{"formula": "SiO₂(101) (α-cristobalite, single SiOH: 4.9 nm⁻²)", "case": "surface O atom (bonded to Si, and to Zr of the adsorbate; 0.4 Å below the adsorbate-free surface's top heavy atom) beside the adsorbed product of the step O-Zr(NEtMe)3* + O3 → O-Zr(NEtMe)2(NMeCHMe-OOOH)* (earlier: Zr(NEtMe)4 binds at O-H and loses NEtMe as HNEtMe), areal coverage of 0.61 per square nanometer", "xc": "HSE06 ΔSCF on r2SCAN+rVV10 geometries", "remark": "its lab check passed, but had no case like this; the product may have lower forms", "O 1s BE (vs. E_vac of the adsorbate-free surface, one-point calibration to experiment) [eV]": 536.10, "binding energy offset of the oxygen 1s photoemission peak from the substrate's own peak [eV]": -1.85}